DFT results

At the PBE level, Na2LaSbO (space group P4/mmm) shows a volume of 22.4 Å³ per atom.
According to r2SCAN+rVV10, RbNa₃Pt₂C₄ (space group P2₁/m) has a volume of 19.6 Å³ per atom.